DFT results

Calculations on Sn5O(PO4)6 (space group R-3) with r2SCAN yield an electron Frohlich coupling of 5.16, an electron polaron binding of 237 meV, an electron polaron mass of 4.2 m_e, a hole Frohlich coupling of 13.1 and a mean longitudinal polar phonon of 42 meV.